Formula, Symmetry, Theory, Remark, Result, lab value
trigonal manganese rhenium oxide (Mn2ReO6), P-31m, r2SCAN meta-GGA, -, largest atomic moment 3.14 μB; magnetisation 0.00 T; size of the spin polarisation at Fermi level 0.00 %; lead of parallel spins over the best other order -147.1 meV per magnetic atom, -
rhombohedral cobalt oxide (Co13O16), R-3m, r²SCAN+U, -, largest atomic moment 2.59 μB; magnetisation 0.38 T; lead of parallel spins over the best other order -12 meV per magnetic atom, -
tetragonal copper oxide (CuO), P4_2/m, HSE06 hybrid DFT, -, largest atomic moment 0.72 μB; magnetisation 0.00 T; lead of parallel spins over the best other order -18 meV per magnetic atom, "CuO (phase not stated): ordered moment 0.68 μB (for Cu, very low temperature)"
trigonal manganese ruthenium gallium antimonide (Mn3RuGaSb5), P3m1, r²SCAN+rVV10, the magnetic order is undecided, largest atomic moment 4.14 μB; magnetisation 0.58 T; size of the spin polarisation at Fermi level 16 %; lead of parallel spins over the best other order 0.0 meV per magnetic atom, -
W2MoO7, P21/c, r²SCAN+U+rVV10, -, largest atomic moment 1.67 μB; magnetisation 0.40 T; lead of parallel spins over the best other order 2 meV per magnetic atom, -
monoclinic Ag2Cu2O2(SeO3), P2_1/m, r²SCAN+rVV10, -, largest atomic moment 0.54 μB; magnetisation 0.00 T; lead of parallel spins over the best other order -117 meV per magnetic atom, -
tetragonal Rh-Fe-Al compound Rh2FeAl, I4/mmm, r2SCAN meta-GGA, -, largest atomic moment 3.43 μB; magnetisation 0.99 T; size of the spin polarisation at Fermi level 55 %; lead of parallel spins over the best other order 124 meV per magnetic atom, -
Zr3Fe2CoSn3, P-62m, r2SCAN meta-GGA, -, largest atomic moment 2.21 μB; magnetisation 0.00 T; size of the spin polarisation at Fermi level 0.00 %; lead of parallel spins over the best other order -26 meV per magnetic atom, -
monoclinic iron antimonide (Fe3Sb2), C2/m, r²SCAN+rVV10, the magnetic order is undecided, largest atomic moment 2.80 μB; magnetisation 0.94 T; size of the spin polarisation at Fermi level 48 %; lead of parallel spins over the best other order 0.0 meV per magnetic atom, -
monoclinic NiVO(AsO4), C2/c, r²SCAN+U, the magnetic order is undecided, largest atomic moment 1.71 μB; magnetisation 0.50 T; lead of parallel spins over the best other order 0.0 meV per magnetic atom, -
monoclinic barium bismuth copper fluoride (BaBiCuF7), C2/m, r2SCAN meta-GGA, -, largest atomic moment 0.74 μB; magnetisation 0.00 T; lead of parallel spins over the best other order -33.1 meV per magnetic atom, -
orthorhombic yttrium zinc molybdenum oxide (YZn2MoO6), Pca2_1, r2SCAN meta-GGA, the magnetic order is undecided, largest atomic moment 0.50 μB; magnetisation 0.04 T; size of the spin polarisation at Fermi level 88 %; lead of parallel spins over the best other order -5 meV per magnetic atom, -
Pb2NiSi2O7Br, P4bm, HSE06 hybrid DFT, -, largest atomic moment 0.81 μB; magnetisation 0.00 T; lead of parallel spins over the best other order -52 meV per magnetic atom, -
Ca3RuO5, P4/mbm, r2SCAN meta-GGA, the magnetic order is undecided, largest atomic moment 1.08 μB; magnetisation 0.20 T; size of the spin polarisation at Fermi level 100 %; lead of parallel spins over the best other order 0.0 meV per magnetic atom, -
IrO2, I41/amd, r2SCAN meta-GGA, -, largest atomic moment 0.20 μB; magnetisation 0.00 T; size of the spin polarisation at Fermi level 0.00 %; lead of parallel spins over the best other order -10.9 meV per magnetic atom, -
orthorhombic MgNiFeSnSe4, Pmmm, r²SCAN+rVV10, -, largest atomic moment 3.18 μB; magnetisation 0.04 T; size of the spin polarisation at Fermi level 53 %; lead of parallel spins over the best other order -199 meV per magnetic atom, -
tetragonal Mn4SiO10, P-42_1m, r2SCAN meta-GGA, -, largest atomic moment 2.40 μB; magnetisation 0.00 T; lead of parallel spins over the best other order -55 meV per magnetic atom, -
triclinic W-Ni-Cu compound W2NiCu, P1, r2SCAN meta-GGA, -, largest atomic moment 0.47 μB; magnetisation 0.02 T; size of the spin polarisation at Fermi level 4 %; lead of parallel spins over the best other order 6 meV per magnetic atom, -
tetragonal copper nickel oxide (Cu2Ni5O8), I4/m, r²SCAN+U, -, largest atomic moment 1.67 μB; magnetisation 0.00 T; lead of parallel spins over the best other order -82 meV per magnetic atom, -
triclinic manganese vanadium telluride (Mn2VTe5), P-1, r²SCAN+rVV10, -, largest atomic moment 4.05 μB; magnetisation 0.51 T; size of the spin polarisation at Fermi level 81 %; lead of parallel spins over the best other order 35 meV per magnetic atom, -
BaMnFe4O8, P31c, r²SCAN+U, -, largest atomic moment 3.98 μB; magnetisation 0.00 T; lead of parallel spins over the best other order -306 meV per magnetic atom, -
monoclinic chromium titanium nitride (Cr2TiN2), C2/m, r2SCAN meta-GGA, -, largest atomic moment 2.21 μB; magnetisation 0.00 T; size of the spin polarisation at Fermi level 0.00 %; lead of parallel spins over the best other order -158.5 meV per magnetic atom, -
cubic Ti-Nb-Fe-Sn compound Ti3NbFe8Sn4, Pm-3m, r2SCAN meta-GGA, -, largest atomic moment 2.17 μB; magnetisation 0.00 T; size of the spin polarisation at Fermi level 0.00 %, -
monoclinic barium lanthanum manganese fluoride (BaLaMnF7), P2_1/c, r²SCAN+U, the magnetic order is undecided, largest atomic moment 4.23 μB; magnetisation 0.39 T; lead of parallel spins over the best other order 0.0 meV per magnetic atom, -